Calculated properties

- ScHfTi intermetallic [No. 187]: r2SCAN density 7.17 g/cm³, energy above competing phases 115 meV/atom, cohesive energy 4.92 eV/atom, states at Fermi level 0.96 per eV per atom
- lutetium bismuth titanium oxide Lu3BiTi4O14 [No. 166]: r2SCAN+U density 7.43 g/cm³, energy above competing phases 25 meV/atom